| Crystal | Symmetry | System | Method | Remark | Computed band gap [eV] |
|---|---|---|---|---|---|
| Yb₂H₂BrCl | P4mm | - | TPSS | 4f levels left out | 4.47 |
| PtSn₂Nb₂S₁₀ | Cm | 2D slab, N = 2 layers | HSE06+D3(BJ) | - | 0.37 |
| Ca₂MgPt₂ | Immm | (100) slab, t_film = 8.6 Å | r²SCAN+rVV10+SOC | - | 0.00 |
| Ta8Zn | - | (110) film, about 14 Å thick, with Zr for the outermost Ta | DFT-HSE06 | - | 0.00 |